Cs2TeSeO8 in No. 119 | DFT-PBEsol | V/N 20.8 Å³/atom
Al3Th in No. 194, neutral C interstitial (C_i), 24-site supercell, μ_Th at the Th-rich limit | DFT (r2SCAN) | formation enthalpy 0.82 eV
MnLi2F6 in No. 136, neutral F vacancy (VF) (site 1 of 2), calculated in a cell of 36 atoms | DFT-PBEsol | net μ_spin per cell 13 μB
BiSb3Se3Te3 in No. 8, neutral Sb vacancy (VSb) (site 1 of 3), calculated in a cell of 30 atoms | PBE+D3(BJ) | mean outward relaxation of the nearest neighbours around the defect -0.024 angstrom | displacement d_max of the most displaced host atom 0.123 angstrom
ordered Ta0.5Nb0.5Ga3 in No. 67, (110) facet, 9.2 Å slab | DFT-PBE | density of states N(E) averaged over approximately EF ± 0.2 eV 0.607 states/eV per atom
Li2FCl in P3m1, (11-20) surface, 10.7 Å film | r2SCAN0+D4 | electron affinity χ 0.88 eV
ordered In0.25Ga0.75S in No. 156, Cl incorporated on the S sublattice (ClS) (site 1 of 4), 2.78% Cl doping | HSEsol (remark: doubtful) | net μ_spin per cell 0.999 μB
In2CuAu in No. 164 | DFT (LDA) | density of states N(E) averaged over approximately EF ± 0.4 eV 0.410 states/eV per atom
Au, (111) facet, 14.1 Å slab | DFT-PBEsol | density of states N(E) averaged over approximately EF ± 0.2 eV 0.294 states/eV per atom
Pd3Lu in No. 221, (111) facet, 9.3 Å slab | rev-vdW-DF2 | density of states N(E) averaged over approximately EF ± 0.2 eV 0.550 states/eV per atom
Si2N2O in Cmc21, neutral O vacancy, 40-atom cell, from the pure elements | DFT (r2SCAN) | formation enthalpy 5.91 eV
ordered Mg0.5Zn0.5Cl2 in No. 115, Se incorporated on the Cl sublattice (SeCl) (next to 2 Zn), 6.25% Se doping | PBE0@PBE | theoretical E_LUMO − E_HOMO 2.766 eV | net μ_spin per cell 1 μB | maximum local spin moment 0.376 μB